DFT results

amorphous HfO₂ film surface with an areal OH density of 6.7/nm², full inhibitor layer of CF3C2H4SH (bound by CF3C2H4SH + OH* → C3H4SF3* + H2O), 1.19 nm² surface unit cell, packing density 3.3 molecules/nm² | HSE06-D3(BJ)//r²SCAN+rVV10 (remark: r2SCAN+rVV10 missed its lab check on layers' densities and losses; one patch of a glass that a learned potential made) | average reaction energy per molecule: -0.33 eV
bare TiN(100), full inhibitor layer of benzaldehyde (bound by benzaldehyde → benzaldehyde*), 1.78 nm² cell, 2.2 molecules per nm² | r²SCAN+rVV10 (remark: this method missed its lab check on layers' densities and losses; some of the full layer's molecules are radicals) | average reaction energy per molecule: -2.14 eV